Computed values

Hf₂ONCl₂ (No. 160) by DFT (r2SCAN) -> shear modulus G 19 GPa, E-modulus 50 GPa
TiNb₃O₈ (No. 115) by r2SCAN, for the best-conducting or the mean polarisation -> lowest plasmon energy ħω_p (highest-conductivity or averaged polarization) 2.22 eV
BeSb₂ (No. 92) by DFT (r2SCAN) -> shear modulus G 34 GPa, E-modulus 83 GPa
CoNi₃Be₅ (No. 162) by DFT (r2SCAN) -> shear modulus G 114 GPa, E-modulus 284 GPa
Y₃CS (No. 5) by DFT (PBEsol) -> shear modulus G 55 GPa, E-modulus 135 GPa
PbLaBi₃Si₃O₁₃ (No. 173), temperature: 300 by DFT (r2SCAN) -> highest principal lattice thermal conductivity (LTC) at 300 K from an r2SCAN phonon BTE calculation 1.05 W/m-K, r2SCAN-BTE orientationally averaged lattice thermal conductivity at 300 K in the isotopically pure limit 1.00 W/m-K, proportion of heat-carrying phonon scattering due to four-phonon interactions in an r2SCAN BTE calculation at 300 K 18.1 %, phonon mean free path at 50% cumulative lattice thermal conductivity at 300 K (BTE, r2SCAN) 15.5 nm, lattice contribution to the thermal conductivity along a at 300 K (Boltzmann transport, r2SCAN functional) 1.05 W/m-K, lattice contribution to the thermal conductivity along b at 300 K (Boltzmann transport, r2SCAN meta-GGA) 1.05 W/m-K
Li3SmAt6 (C2/m) by r2SCAN+rVV10 -> atomic volume 36.6 Å³ per atom
thortveitite-type In₂Ge₂O₇ by G0W0 with spin-orbit coupling -> calculated energy gap 4.57 eV; vs experimental value: band gap 4.43 eV